When the band of the symmetric Si-Cl stretch of Cl bonded to Si (mixed with the motion of the slab's own bonds; skeletal bend at Si bonded to three Cl and O; one mode per cell) at the reacting site before the step O-H* + O-SiCl3* → (O)2SiCl2* + HCl (earlier: SiCl4 binds at O-H and loses Cl as HCl) on a-SiO₂ terminated by OH at an areal density of 4.1 nm⁻² (simulation cell of 1.5 nm²) is calculated with r2SCAN+rVV10 (remark: one small patch, and a learned potential made the glass; less sure, as it couples to atoms that were held), the contribution of the assigned motion to the band is 61 %.